Task: estimate the mBEEF result for P(O) (2-fold site) in hexagonal KLiSO4 (1 out of 24).
Answer: calculated maximum bandgap in the neighbourhood of the Fermi energy 3.784 eV and calculated energy gap between occupied and unoccupied states 0.000 eV